DFT results

Q: What does r2SCAN+rVV10 shifted to the HSE06 gap give for tetragonal CdSrCl4 (I4_1/a)?
A: The no(589 nm) is 1.80 and the RI at 589 nm (along c) is 1.77.

Q: What does r2SCAN+rVV10 shifted to the HSE06 gap give for Ba5GeBi2 (Pnma)?
A: The real part of the refractive index for E ∥ a at 589 nm is 3.79, the b-axis refractive index at 589 nm is 3.15 and the RI at 589 nm (along c) is 3.10.

Task: estimate the r2SCAN shifted to the HSE06 gap result for KNa2Pu2O7 (Cmcm).
Answer: real part of the refractive index for E ∥ a at 589 nm 2.74, b-axis refractive index at 589 nm 2.20 and RI at 589 nm (along c) 2.55

Q: What does r2SCAN+U+rVV10 shifted to the HSE06 gap give for orthorhombic MnC5O5I (Cmcm)?
A: The real part of the refractive index for E ∥ a at 589 nm is 1.93, the b-axis refractive index at 589 nm is 1.97 and the RI at 589 nm (along c) is 1.87.

Task: estimate the r2SCAN+rVV10 shifted to the HSE06 gap result for Rb2BiPuSe4 (P2/m).
Answer: RI (λ = 589 nm, ⊥ ab plane) 2.45, real part of the refractive index for E ∥ a at 589 nm 2.70 and b-axis refractive index at 589 nm 2.85

Q: What does r2SCAN+U shifted to the HSE06 gap give for MgFe2O5 (Cmcm)?
A: The real part of the refractive index for E ∥ a at 589 nm is 2.36, the b-axis refractive index at 589 nm is 2.56 and the RI at 589 nm (along c) is 2.29.

Q: What does r2SCAN shifted to the HSE06 gap give for monoclinic WMgTe3O12 (P2)?
A: The n (λ = 589 nm, E nearly ⊥ bc) is 2.10, the b-axis refractive index at 589 nm is 2.22 and the principal index of refraction at λ = 589 nm with vibration direction 4° from c is 2.37.

Task: estimate the r2SCAN+rVV10 shifted to the HSE06 gap result for C16H12Cl2HgN4O2 (P-1).
Answer: refractive index at 589 nm for light polarized at 33° to a 1.66, principal index of refraction at λ = 589 nm with vibration direction 20° from c 1.94 and index of refraction at 21° to the b-axis for a wavelength of 589 nm 2.38

Task: estimate the r2SCAN+rVV10 shifted to the HSE06 gap result for monoclinic MnBaSe3 (C2/c).
Answer: principal index of refraction at λ = 589 nm with vibration direction 20° from c 3.36, b-axis refractive index at 589 nm 2.83 and refractive index at 589 nm for light polarized at 27° to a 2.98

Task: estimate the r2SCAN shifted to the HSE06 gap + SOC result for K3AcU2O9 (P-3m1).
Answer: no(589 nm) 1.99 and RI at 589 nm (along c) 2.00

Q: What does r2SCAN shifted to the HSE06 gap give for orthorhombic Na2P3 (Fmmm)?
A: The real part of the refractive index for E ∥ a at 589 nm is 3.08, the b-axis refractive index at 589 nm is 2.46 and the RI at 589 nm (along c) is 3.81.

Task: estimate the r2SCAN+U+rVV10 shifted to the HSE06 gap result for trigonal SnMn2KBr8 (P-3).
Answer: no(589 nm) 2.16 and RI at 589 nm (along c) 1.57